We ran DFT-r2SCAN on PdAgSn$_4$(101) surface [P4/mmm] (11.4 Å film) and found that its work function Φ is 4.3 eV.

When the Pb$_\text{Cd}$ defect in sphalerite-type cadmium selenide (1 in 16) is calculated with DFT-r2SCAN, the substitutional energy is 0.9 eV.

We ran r2SCAN+SOC on La$_2$AsSe(110) surface [P4/mmm] (12.1 Å film) and found that its work function Φ is 2.6 eV.

When K$_3$F$_2$Br [Immm] is calculated with DFT-r2SCAN (remark: doubtful), the hole effective mass m$_h$* harmonically averaged over directions is 1.576 m_0.

We ran DFT-r2SCAN on the Sb$_\text{Sn}$ defect in YRh$_2$Sn [P6$_3$/mmc] (1 in 8) and found that its D(E) averaged from about 0.4 eV below to about 0.4 eV above E$_F$ is 0.697 states/eV per atom.

We ran PET-OMat-S (machine-learned potential) on SrNi2Si2N [I4/mmm] and found that its volume is 15 A^3/atom.

We ran DFT-r2SCAN on the neutral Co$_\text{Fe}$ defect in FeCo$_3$Pt$_4$ [I4/mmm] (32-atom cell) and found that its mean outward NN displacement Δr around the defect is -0.002 Å and its maximum host-atom displacement is 0.017 Å.

We ran DFT-r2SCAN on Au$_4$Ag$_3$ [Immm] and found that its ΔE$_f$ is -0.1 eV atom⁻¹.

When the neutral V$_\text{Se}$ defect (site 3 of 4) in CuIn$_5$Se$_8$ [C2] (28-atom cell) is calculated with DFT-HSE06, the calculated width of the largest electronic gap close to E$_F$ is 1.429 eV and the calculated gap between the highest occupied and lowest unoccupied levels is 1.429 eV. When undoped CuIn5Se8 (phase not stated) is measured, the band gap is 1.15 eV.

We ran r2SCAN+SOC on the Sb$_\text{Sn}$ defect in GeSi$_3$C$_3$Sn [Pm] (1 in 4) and found that its D(E) averaged from about 0.4 eV below to about 0.4 eV above E$_F$ is 0.078 states/eV per atom.

We ran DFT-r2SCAN on the Re$_\text{Au}$ defect in auricupride (AuCu$_3$) (1 in 8) and found that its substitutional energy is 2.0 eV.

We ran r2SCAN+SOC on the Ag$_\text{Rh}$ defect in BaRh$_2$In$_9$ [P6/mmm] (1 in 4) and found that its D(E) averaged from about 0.4 eV below to about 0.4 eV above E$_F$ is 0.352 states/eV per atom.